Computed values

compound	case	theory	remark	result
pristine MgO(100)	surface Mg atom (bonded to 5 O, and to F of the adsorbate; 0.1 Å above the adsorbate-free surface's top heavy atom; one of 4 alike) beside intact adsorbed WF6, coverage 0.71 per nm²	r2SCAN ΔSCF on r2SCAN+rVV10 geometries	its lab check passed, but had no case like this; a bond of the surface opens	core-level Mg 2p3/2 binding-energy shift (relative to the substrate's own line) 0.81 eV; initial-state part of the Mg 2p3/2 shift (relative to the substrate's own line) 0.57 eV; final-state (screening) part of the Mg 2p3/2 shift (relative to the substrate's own line) 0.24 eV
bare CoSi2(111), ending in a Si-Co-Si trilayer	Mg atom (bonded to 3 C, and to Co and Si of the surface) of intact adsorbed MgCp2, coverage 0.91 per nm²	r2SCAN ΔSCF on r2SCAN+rVV10 geometries	not checked against measurements; partly dissociated, with a bond stretched by over 18%	core-level Mg 2p3/2 binding-energy shift (relative to Mg bonded to 10 C in gaseous MgCp2, after adding the adsorbate-free surface's work function) -0.82 eV; initial-state part of the Mg 2p3/2 shift (relative to Mg bonded to 10 C in gaseous MgCp2, after adding the adsorbate-free surface's work function) 1.77 eV; final-state (screening) part of the Mg 2p3/2 shift (relative to Mg bonded to 10 C in gaseous MgCp2, after adding the adsorbate-free surface's work function) -2.59 eV
clean Co(0001)	Mg atom (in C5H5Mg; bonded to 5 C, and to 3 Co of the surface) of reacted MgCp2 (split into C5H5Mg (on Co) and C5H5 (on Co)), coverage 1.19 per nm²	r2SCAN ΔSCF on r2SCAN+rVV10 geometries	not checked against measurements; other products may be lower	core-level Mg 2p3/2 binding-energy shift (relative to Mg bonded to 10 C in gaseous MgCp2, after adding the adsorbate-free surface's work function) -1.72 eV; initial-state part of the Mg 2p3/2 shift (relative to Mg bonded to 10 C in gaseous MgCp2, after adding the adsorbate-free surface's work function) 0.85 eV; final-state (screening) part of the Mg 2p3/2 shift (relative to Mg bonded to 10 C in gaseous MgCp2, after adding the adsorbate-free surface's work function) -2.57 eV
pristine AlN(101̄0)	Mg atom (bonded to 4 C, and to 2 N and Al of the surface) of intact adsorbed MgCp2, coverage 1.08 per nm²	r2SCAN ΔSCF on r2SCAN+rVV10 geometries	not checked against measurements; partly dissociated, with a bond stretched by over 18%	core-level Mg 2p3/2 binding-energy shift (relative to Mg bonded to 10 C in gaseous MgCp2) -0.79 eV; initial-state part of the Mg 2p3/2 shift (relative to Mg bonded to 10 C in gaseous MgCp2) 0.50 eV; final-state (screening) part of the Mg 2p3/2 shift (relative to Mg bonded to 10 C in gaseous MgCp2) -1.29 eV